formula  symmetry  system  theory  remark  result
Nb(CH3)3Cl2 adsorbed on Si-terminated NbSi2(10-12) precovered with 13.7 Si per nm²  -  1.53 nm² cell  rev-vdW-DF2  an adsorbed state may be short-lived; a ligand has nearly left the adsorbed molecule; the layer has a lower arrangement that the search missed  shortest bond from adsorbate Nb to surface Si 2.72 Å; shortest bond from adsorbate Cl to surface Si 2.26 Å; longest Nb-C bond length within the adsorbate 2.18 Å; longest Nb-Cl bond length within the adsorbate 2.82 Å
Ru diffusion along the Σ9 (114)[1-10] symmetric tilt grain boundary in bcc Mo  -  -  RPBE  the same calculation in r2SCAN missed its lab check  segregation energy from its most stable site in bulk Mo (negative if bound) -1.06 eV
molybdenum hemicarbide  Pbcn  cleavage fracture on (100) planes, ζ-Fe₂N structure, a < c < b, split atomic plane distributed over both halves, C outermost on each face  DFT-r2SCAN  this cut was chosen for its relaxed work, and a flat one may break fewer bonds  density of broken bonds 19.0 per nm²
(1̄11) HfF₄  -  reaction HfCl2* + 2 F* → Hf vacancy + HfF2Cl2(g) at a top Hf atom (originally bonded to 6 F), cell area 1.78 nm²  ωB97M-V//r2SCAN+rVV10  not checked against measurements  desorption energy of the etch product 2.90 eV
Ge(111) with a single hydrogen atom chemisorbed on each first-layer germanium atom  -  etch step (*Ge)SiH(OH)2 + H2O(g) → *GeH + SiH(OH)3(g) (H2O breaking the last Si-Ge back bond), in-plane cell area of 1.25 nm²  r2SCAN+rVV10  not checked against measurements  adsorption energy before reaction (negative if bound) -0.45 eV; reaction energy (from the separated reactants to the separated products) -0.76 eV; reaction energy (from the separated reactants to the adsorbed products, before desorption) -1.00 eV; desorption energy of the gaseous product 0.24 eV
C on N's site with added H near the interface of Si3N4 on the polar faces of GaN  -  d = 3.9 Å into GaN, interface 1: Ga-polar GaN(0001)/Si₃N₄  DFT-r2SCAN  one site in one model; not checked against measurements  binding energy (positive if bound) relative to a free H atom (charge 0 before and after) 3.21 eV; binding energy (positive if bound) relative to a free H atom (Fermi level at the VBM of GaN) 3.21 eV; binding energy (positive if bound) relative to a free H atom (Fermi level at mid-gap of GaN) 2.53 eV; binding energy (positive if bound) relative to a free H atom (Fermi level at the CBM of GaN) 1.35 eV
clean Au(111)  -  ordered monolayer of the phosphonic acid C6H2F5O3P (R-PO(OH)2 → RPO3H* + ½ H2, R = pentafluorophenyl)  BEEF-vdW on rev-vdW-DF2 geometries  this kind of calculation missed its lab check; without the herringbone reconstruction  packing density with the lowest energy per molecule (out of 2.75, 3.43 and 3.92) 3.92 molecules/nm²
amorphous In-Ga mixed oxide with a molar In-to-Ga ratio of 1:5  -  O atom (bonded to 3 Ga at 1.88 to 1.92 Å), defect-free, melt-quenched sample 6  HSE06 on r2SCAN geometries  such values missed their lab check; a learned potential made the glass  quadrupole coupling C_Q of ¹⁷O 6.72 MHz
cubic diindium trioxide  -  Si at an interstitial site, q = +4, defect density 1×10²⁰ cm⁻³, without phonon-carrier scattering  HSE06 (partly with r2SCAN force constants) + T-matrix and Boltzmann transport  the same calculation in r2SCAN missed its lab check on dopants that give free carriers; the defect's scattering is probably a little low  mean phonon-defect scattering rate (0.5 THz) 0.37 ns⁻¹; mean phonon-defect scattering rate (1 THz) 7.9 ns⁻¹; mean phonon-defect scattering rate (1.5 THz) 60 ns⁻¹; mean phonon-defect scattering rate (2 THz) 130 ns⁻¹; mean phonon-defect scattering rate (3 THz) 190 ns⁻¹; mean phonon-defect scattering rate (4 THz) 170 ns⁻¹
elemental ruthenium  Fm3̄m  uniaxial tension along [100] superimposed on a constant hydrostatic pressure of 8 GPa, other stress components relaxed, stress and strain relative to the hydrostatic state  DFT-PBEsol  past the first instability in r2SCAN  true tensile stress (at 10% tensile strain) 35.2 GPa; true tensile stress (at 12.5% tensile strain) 42.3 GPa; true tensile stress (at 15% tensile strain) 48.2 GPa; true tensile stress (at 17.5% tensile strain) 52.5 GPa; true tensile stress (at 20% tensile strain) 55.4 GPa; true tensile stress (at 22.5% tensile strain) 56.7 GPa
4H-SiC  P63mc  B on Si's site next to interstitial F, 4H polytype, charge -1, spin 1/2, on the quasi-cubic site of Si, about C1 symmetry, nucleus: C with 4 Si at 1.83 to 1.90 Å, 2.57 Å from the atom with the most spin  DD-PBE0 on HSE06 geometries  this charge is never the stable one  isotropic ¹³C hyperfine coupling a 33.2 MHz; axial ¹³C hyperfine coupling b (A∥ = a + 2b) 3.47 MHz; net spin on the atom (in its Voronoi cell) 0.035 electrons
R3m InGaZnO₄ with 11.1% of the Zn atoms replaced by Sb (1.4×10²¹ cm⁻³)  -  gallium and zinc occupying different crystal layers, neutral dopant superlattice, r2SCAN cell parameters of the undoped host, site symmetry m (Cs), SOC excluded  HSE06 on r2SCAN geometries  not checked against measurements; another form is close in energy, and other methods may prefer it  Fermi level above the conduction band edge (undoped host with as many electrons in jellium) 1.374 eV
clean amorphous InGaZnO₄ surface  -  reaction ZnEt2 → ZnEt* + Et* (dissociative adsorption), simulation cell of area 1.16 nm²  r2SCAN+rVV10  not checked against measurements; one patch of a glass that a learned potential made  adsorption energy before reaction (negative if bound) -1.77 eV; reaction energy (from the separated reactants to the product) -2.16 eV; reaction energy (from the separated reactants to the product, at the best site found) -2.61 eV
Si(100)-(2×1), with one H on each dimer atom  -  band of the Mo-Cl stretch of Cl bonded to Mo (mixed with the motion of the slab's own bonds; one mode per cell) at the reacting site after the step Si-H* + MoCl5 → Si-MoCl4* + HCl, 1.2 nm² cell  r2SCAN+rVV10  the product may have lower forms; less sure, as it couples to atoms that were held  share of the named motion in the band 50 %
step in which adsorbed cyclo[CH(SiCl₂)CHCHCHCH] gives up Cl to the Si/Ti-terminated TiSi₂(131) surface of the C54 phase (axes a < b < c), leaving cyclo[CH(SiCl)CHCHCHCH]*  -  -  RPBE//rev-vdW-DF2  the saddle has no imaginary mode on a rigid slab; the barrier may be too low, as DFT didn't follow the whole path  activation barrier from the adsorbed reactant 0.11 eV
A-lanthanum sesquioxide  -  Bi-on-La substitution, charge +2, on the O site with 4 La at 2.37 to 2.45 Å, atom: Bi with 6 O at 2.12 to 2.21 Å, part of the defect  r2SCAN ΔSCF  such values missed their lab check, which had only other elements; the frozen core may make Bi's shifts too large  core-level Bi 4f binding-energy shift (relative to Bi on La's site at charge 0) 0.39 eV; initial-state part of the Bi 4f shift (relative to Bi on La's site at charge 0) 0.47 eV; final-state (screening) part of the Bi 4f shift (relative to Bi on La's site at charge 0) -0.08 eV
interstitial H in amorphous Ga-Zn-O with an Ga/Zn atomic ratio of 1/5  -  N = 150 atoms, sample 5  r2SCAN + transition-state theory  a learned potential made the glass; the activation energy is too high, to judge by measurements  log10 of the defect's diffusivity in cm²/s (at 100 °C, Fermi level at the conduction band minimum, with trapping at charge -1) -16.6
TS-4 in the hydrolysis of SiO₂ in pure water, modelled as Si-O bond cleavage in the SiF₃-OSi(OH)₃ cluster  -  4 further explicit waters, in pure water, associative path; at this point: Si-O breaks  B3LYP-D4/C-PCM  -  Si-O distance (bond to the leaving group) 2.434 Å; magnitude of the imaginary frequency 52 cm-1
amorphous Ga-Zn mixed oxide with a molar Ga-to-Zn ratio of 1:1  -  Ga atom (with a share of the trapped electrons; neighbours O at 1.87, 1.88 and 1.98 Å; nearest metal Ga at 2.54 Å; 2.83 Å from the defect) at interstitial H (charge -1; as a hydroxyl; nearest metals Ga at 2.4 Å, Ga at 2.6 Å, Zn at 2.7 Å, Ga at 2.8 Å and Ga at 2.8 Å)  LAK ΔSCF on r2SCAN geometries  not checked against measurements; a learned potential made the glass; metals trap two of the electrons; without the cell's charged background, about 0.2 eV higher per unit of positive charge  core-level Ga 2p binding-energy shift (relative to its element's mean in the defect-free film) -0.58 eV
diffusion of the pair of substitutional Sn and a vacancy on Al sites along the (112)[1-10] symmetric tilt grain boundary in θ-CuAl2  -  -  DFT-PBEsol  not checked against measurements  segregation energy from the same defect in bulk CuAl2 (negative if bound) -1.17 eV
amorphous In-Zn mixed oxide with a molar In-to-Zn ratio of 1:1  -  O atom (bonded to 1 In and 2 Zn; to 2 In and 2 Zn without the defect; 2.78 Å from the defect) at interstitial H (charge -1; as a hydroxyl; nearest metals Zn at 2.5 Å, Zn at 2.5 Å, In at 2.6 Å, In at 2.9 Å and In at 3.1 Å)  LAK on r2SCAN geometries  such values missed their lab check; a learned potential made the glass; it may ionize in a larger cell; metals trap two of the electrons, and in HSE06 such forms are almost never as stable as charge +1; includes a lasting rearrangement of the glass  quadrupole coupling C_Q of ¹⁷O 3.40 MHz
the reactant complex of the gas-phase reaction MoH2Cp2 + SiCl(OSiH3)3 → MoHCp2Cl + SiH(OSiH3)3  -  singlet; second reactant: a molecular model of a chloride; surface modeled: silica  ωB97M-V//ωB97X-D3(BJ)  not checked against measurements  enthalpy at 298 K relative to the separated reactants -34.6 kJ/mol
amorphous In-Ga-Zn oxide (In:Ga:Zn = 2:3:1)  -  O atom (of a hydroxyl; neighbours In at 2.20 Å (which has 6 O), In at 2.24 Å (5 O), In at 2.26 Å (5 O); H at 0.980 Å; 0.98 Å from the defect) at interstitial H (charge +1; as a hydroxyl; nearest metals Zn at 2.5 Å, Ga at 2.6 Å, In at 2.6 Å, In at 2.7 Å and In at 2.7 Å)  r2SCAN with half a core hole  such values missed their lab check; a learned potential made the glass  shift of the onset of the O K-edge absorption (relative to the same atom without the defect) 2.29 eV; shift of the centroid of the O K-edge absorption (relative to the same atom without the defect) 1.49 eV
elementary reaction Si₃H₈* → SiH₃SiH₂SiH₂* + H* on Si-terminated WSi₂(112) (tetragonal phase) at a preadsorbed Si coverage of 9.6 nm⁻²  -  A = 1.24 nm²  rev-vdW-DF2  -  Si-H distance in the transition state (breaking bond) 1.68 Å; magnitude of the transition state's imaginary frequency (rigid slab) 176 cm-1; net Bader charge on the adsorbate in the transition state -0.24 e; zero-point correction to the forward barrier -0.06 eV
GdScO₃ crystallized in a perovskite lattice  -  (110) film, biaxial ε∥ = +2%, SG Pnma, pc axes a ≤ b, monodomain, 0 K, const. strain  DFT (LDA)  not checked against measurements  lowest principal static permittivity 20.6; middle principal static permittivity 23.4; highest principal static permittivity 27.4
amorphous In-Ga-Zn oxide (In:Ga:Zn = 2:1:3)  -  O atom (bonded to 2 Ga and 2 Zn; 2.49 Å from the defect) at an O vacancy holding one H (charge +1; as H on metal; the missing O was bonded to 1 In, 1 Ga and 2 Zn; nearest metals Zn at 1.8 Å, Zn at 1.9 Å, In at 2.2 Å, Ga at 2.3 Å and Zn at 3.4 Å)  DFT-r2SCAN  such values missed their lab check; a learned potential made the glass  quadrupole coupling C_Q of ¹⁷O 3.87 MHz; field-gradient asymmetry η 0.81
indium monoarsenide  F4̄3m  cleavage fracture on (111) planes, complementary In- and As-terminated surfaces, initial interplanar distance 2.65 Å at the cleavage plane  DFT-r2SCAN  -  density of broken bonds 6.2 per nm²; longitudinal elastic stiffness along the plane's normal 109 GPa
unbroken Al-O bond near the Al₂O₃-on-4H-SiC(0001) interface  -  1.3 Å into the amorphous Al2O3 from interface 1, the Si face, (0001), of 4H-SiC against Al2O3, total charge 0, reaction: among the atoms of Al-O + HF, a step that breaks O-H and forms O-H  DFT-r2SCAN  one path at one site in one model; not checked against measurements  energy of the initial state relative to the neutral site alone and HF in the gas -0.92 eV; energy of the final state relative to the neutral site alone and HF in the gas -0.53 eV
the aqueous cleavage of the Si-Ge bond of SiH2(GeH3)-GeH3 (a cluster model of SiGe) by F⁻  -  no further explicit waters, etchant at 1 mol/L, associative path  ωB97M-V/C-PCM//B3LYP-D4  this method missed its lab check; the change with temperature is unreliable; rough, as its top isn't a saddle; with so few waters the barrier may be far off; ωB97M-V's barriers for Ge and SiGe are far above those from measured etch rates  log10 of the Eyring rate per bond in s⁻¹ (80 °C, 1 mol/L of etchant) 8.2
alpha-gallium mononitride  -  Al-on-Ga substitution paired with a F-on-N substitution, charge +1, spin 1/2, about Cs symmetry, nucleus: Ga with 4 N at 1.94 to 1.95 Å, 3.13 Å from the atom with the most spin, mean of 2 alike  PBEsol on HSE06 geometries  this charge is never the stable one; the sign means little, as η is near 1  quadrupole coupling eQVzz/h of ⁶⁹Ga -3.71 MHz
cyclo[C(CH₃)CH₂CH₂CHCH]* → MeCpH* + H* on Rh(100)  -  MeCpH: 1-methylcyclopentadiene  rev-vdW-DF2  this method missed its lab check  activation barrier from the adsorbed reactant 0.20 eV
magnesium- and zirconium-codoped wurtzite GaN, with 16.7% and 16.7% of cation sites occupied, respectively  -  (0001) film, -2% biaxial strain, Ga₃₂Mg₈Zr₈N₄₈ SQS cell, homogeneous polarization switching via the h-BN-like structure  HSE06 on r2SCAN+rVV10 geometries  -  calculated band gap (at the transition state) 2.75 eV